1. AlH2(acac) adsorbed on Al-terminated θ-CuAl2(001), acac: acetylacetonate: rev-vdW-DF2 (remark: the surface itself rearranges) nearest surface Al distance from adsorbate O 1.87 Å, nearest surface Al distance from adsorbate C 2.11 Å, nearest surface Al distance from adsorbate H 1.82 Å, longest C–C bond in the adsorbed species 1.52 Å, max. Al-O bond length (adsorbate) 1.84 Å, max. C-O bond length (adsorbate) 1.53 Å
2. CO2/RuAl(100) (Al-terminated): rev-vdW-DF2 nearest surface Al distance from adsorbate O 1.90 Å, nearest surface Ru distance from adsorbate C 2.08 Å, nearest surface Al distance from adsorbate C 2.38 Å, d(O–C) in the adsorbate 1.31 Å
3. tricarbonyl(1,3-cyclohexadiene)ruthenium adsorbed on amorphous Al2O3 with 7.2 OH per nm², coverage 0.90 per nm², intact: r2SCAN+rVV10 (remark: one small patch, and a learned potential made the glass; the surface is metastable, as it has a lower form) minimum O-Al distance between adsorbate O and surface Al 2.30 Å, largest change in d(Ru–C) from the free to the adsorbed molecule -0.026 Å, largest change in d(C–O) from the free to the adsorbed molecule 0.012 Å
4. OSiO on Al-terminated γ-TiAl(110): rev-vdW-DF2 nearest surface Al distance from adsorbate O 1.87 Å, nearest surface Ti distance from adsorbate O 2.09 Å, nearest surface Al distance from adsorbate Si 2.69 Å, nearest surface Ti distance from adsorbate Si 2.70 Å, max. O-Si bond length (adsorbate) 1.81 Å
5. AcOH adsorbed on the bare NiAl(110) surface, coverage 1.08 per nm², intact: r2SCAN+rVV10 (remark: at best metastable, as a reacted form is lower in r2SCAN+rVV10) minimum O-Al distance between adsorbate O and surface Al 1.93 Å, largest change in d(C–O) from the free to the adsorbed molecule -0.056 Å, largest change in d(O–H) from the free to the adsorbed molecule 0.045 Å, largest Δr(C–C) upon adsorption -0.010 Å